First-principles data

Formula & Space group & Functional & B$_{0}$ [GPa] \\
\hline
Ca$_{2}$Mg$_{3}$InZn$_{8}$ & P$\bar{4}$m2, no. 115 & PET-MAD-S 1.6 (machine-learned potential) & 53 \\